DFT results

Formula  Space group  Method  Formation energy per atom [eV per atom]
orthorhombic Al2 As1 In1 Sb2  #44  PBEsol  -0.17
rhombohedral Cu2 Ga2 Pt1  #160  PET-OMat-S (machine-learned potential)  -0.12